Within HSE06 on r2SCAN geometries, a hydroxyl's H at interstitial H (charge -1; with two electrons trapped on metals) in low-density non-crystalline InGaZnO4 (mass density 5.24 g/cm³) (remark: such values missed their lab check, which had only other elements; a learned potential made the glass; some sites may ionize in a larger cell; some sites aren't minima in HSE06; most sites include a lasting rearrangement of the glass; most sites are probably less stable than at charge +1) is found to have a size of the quadrupole coupling C_Q of ²H (mean over the 3 sites where its O is bonded to 3 In) of 0.258 MHz, an avg. absolute ²H QCC (C_Q, 6 sites, attached O bonded to 1 In + 1 Ga) of 0.241 MHz, an avg. absolute ²H QCC (C_Q, 6 sites, attached O bonded to 1 In + 1 Zn) of 0.288 MHz and an avg. absolute ²H QCC (C_Q, 3 sites, attached O bonded to 1 In + 2 Zn) of 0.269 MHz.
Within r2SCAN, an H on metal at an O vacancy holding two H (charge +2) in amorphous In-Zn-O with In:Zn = 1:1 (remark: such values missed their lab check, which had only other elements; a learned potential made the glass; some sites aren't minima in HSE06) is found to have a mean magnitude of the ²H quadrupolar coupling constant C_Q over 4 sites of 0.042 MHz, a minimum magnitude of the ²H quadrupolar coupling constant C_Q over 4 sites of 0.037 MHz, a max abs(C_Q) for ²H over 4 sites of 0.049 MHz and a 1σ width of the distribution of ²H quadrupolar coupling (C_Q) magnitudes over 4 sites of 0.006 MHz.
Within LAK on r2SCAN geometries, an H on metal at an O vacancy holding two H (charge +2) in amorphous oxide with a metal composition of In:Ga:Zn = 2:1:1 (remark: such values missed their lab check, which had only other elements; a learned potential made the glass; some sites include a lasting rearrangement of the glass) is found to have a mean magnitude of the ²H quadrupolar coupling constant C_Q over 7 sites of 0.053 MHz, a minimum magnitude of the ²H quadrupolar coupling constant C_Q over 7 sites of 0.027 MHz, a max abs(C_Q) for ²H over 7 sites of 0.086 MHz and a 1σ width of the distribution of ²H quadrupolar coupling (C_Q) magnitudes over 7 sites of 0.025 MHz.
Within LAK on r2SCAN geometries, a hydroxyl's H at an O vacancy holding two H (charge +2) in amorphous oxide with a metal composition of In:Ga:Zn = 3:1:1 (remark: such values missed their lab check, which had only other elements; a learned potential made the glass) is found to have a mean magnitude of the ²H quadrupolar coupling constant C_Q over 4 sites of 0.237 MHz, a minimum magnitude of the ²H quadrupolar coupling constant C_Q over 4 sites of 0.202 MHz, a max abs(C_Q) for ²H over 4 sites of 0.276 MHz and a 1σ width of the distribution of ²H quadrupolar coupling (C_Q) magnitudes over 4 sites of 0.037 MHz.
An H on metal at an O vacancy holding two H (charge 0) in amorphous In-Ga-O with In:Ga = 1:5 was studied in LAK on r2SCAN geometries (remark: such values missed their lab check, which had only other elements; a learned potential made the glass), where its mean magnitude of the ²H quadrupolar coupling constant C_Q over 4 sites equals 0.084 MHz, its minimum magnitude of the ²H quadrupolar coupling constant C_Q over 4 sites equals 0.066 MHz, its max abs(C_Q) for ²H over 4 sites equals 0.095 MHz and its 1σ width of the distribution of ²H quadrupolar coupling (C_Q) magnitudes over 4 sites equals 0.013 MHz.
A hydroxyl's H at interstitial H (charge +1) in amorphous In-Ga-O with In:Ga = 2:1 was studied in LAK on r2SCAN geometries (remark: such values missed their lab check, which had only other elements; a learned potential made the glass; some sites include a lasting rearrangement of the glass), where its mean magnitude of the ²H quadrupolar coupling constant C_Q over 8 sites equals 0.212 MHz, its minimum magnitude of the ²H quadrupolar coupling constant C_Q over 8 sites equals 0.152 MHz, its max abs(C_Q) for ²H over 8 sites equals 0.274 MHz, its 1σ width of the distribution of ²H quadrupolar coupling (C_Q) magnitudes over 8 sites equals 0.046 MHz, its size of the quadrupole coupling C_Q of ²H (mean over the 3 sites where its O is bonded to 3 In) equals 0.213 MHz and its avg. absolute ²H QCC (C_Q, 3 sites, attached O bonded to 1 In + 2 Ga) equals 0.210 MHz.
Within r2SCAN, an H on metal at interstitial H (charge -1) in amorphous In-Zn oxide (In:Zn = 1:3) (remark: such values missed their lab check, which had only other elements; a learned potential made the glass; some sites include a lasting rearrangement of the glass; most sites probably have a lower form) is found to have a mean magnitude of the ²H quadrupolar coupling constant C_Q over 16 sites of 0.051 MHz, a minimum magnitude of the ²H quadrupolar coupling constant C_Q over 16 sites of 0.026 MHz, a max abs(C_Q) for ²H over 16 sites of 0.074 MHz and a 1σ width of the distribution of ²H quadrupolar coupling (C_Q) magnitudes over 16 sites of 0.013 MHz.
Within r2SCAN, an H on metal at an O vacancy holding one H (charge +1) in amorphous oxide with a metal composition of In:Ga:Zn = 4:2:3 (remark: such values missed their lab check, which had only other elements; a learned potential made the glass; some sites include a lasting rearrangement of the glass) is found to have a mean magnitude of the ²H quadrupolar coupling constant C_Q over 18 sites of 0.056 MHz, a minimum magnitude of the ²H quadrupolar coupling constant C_Q over 18 sites of 0.023 MHz, a max abs(C_Q) for ²H over 18 sites of 0.079 MHz, a 1σ width of the distribution of ²H quadrupolar coupling (C_Q) magnitudes over 18 sites of 0.020 MHz, a size of the quadrupole coupling C_Q of ²H (mean over the 5 sites where it's bonded to 2 In) of 0.046 MHz and a size of the quadrupole coupling C_Q of ²H (mean over the 4 sites where it's bonded to 1 In and 1 Ga) of 0.070 MHz.
A hydroxyl's H at interstitial H (charge +1) in amorphous oxide with a metal composition of In:Ga:Zn = 1:3:6 was studied in HSE06 on r2SCAN geometries (remark: such values missed their lab check, which had only other elements; a learned potential made the glass; some sites aren't minima in HSE06; some sites include a lasting rearrangement of the glass), where its size of the quadrupole coupling C_Q of ²H (mean over the 3 sites where its O is bonded to 3 Zn) equals 0.195 MHz.
A hydroxyl's H at interstitial H (charge -1; with two electrons trapped on metals) in amorphous oxide with a metal composition of In:Ga:Zn = 2:1:3 was studied in r2SCAN (remark: such values missed their lab check, which had only other elements; a learned potential made the glass; most sites may ionize in a larger cell; most sites include a lasting rearrangement of the glass; most sites are probably less stable than at charge +1), where its mean magnitude of the ²H quadrupolar coupling constant C_Q over 8 sites equals 0.202 MHz, its minimum magnitude of the ²H quadrupolar coupling constant C_Q over 8 sites equals 0.090 MHz, its max abs(C_Q) for ²H over 8 sites equals 0.283 MHz and its 1σ width of the distribution of ²H quadrupolar coupling (C_Q) magnitudes over 8 sites equals 0.081 MHz.
Within r2SCAN, a hydroxyl's H at interstitial H (charge -1; with two electrons trapped on metals) in amorphous oxide with a metal composition of In:Ga:Zn = 2:1:2 (remark: such values missed their lab check, which had only other elements; a learned potential made the glass; most sites may ionize in a larger cell; some sites aren't minima in HSE06; most sites include a lasting rearrangement of the glass; most sites are probably less stable than at charge +1) is found to have an avg. absolute ²H QCC (C_Q, 3 sites, attached O bonded to 1 In + 2 Zn) of 0.240 MHz.
A hydroxyl's H at interstitial H (charge -1; with two electrons trapped on metals) in amorphous In-Zn oxide (In:Zn = 5:1) was studied in r2SCAN (remark: such values missed their lab check, which had only other elements; a learned potential made the glass; most sites may ionize in a larger cell; most sites include a lasting rearrangement of the glass; most sites are probably less stable than at charge +1), where its mean magnitude of the ²H quadrupolar coupling constant C_Q over 8 sites equals 0.196 MHz, its minimum magnitude of the ²H quadrupolar coupling constant C_Q over 8 sites equals 0.112 MHz, its max abs(C_Q) for ²H over 8 sites equals 0.281 MHz and its 1σ width of the distribution of ²H quadrupolar coupling (C_Q) magnitudes over 8 sites equals 0.057 MHz.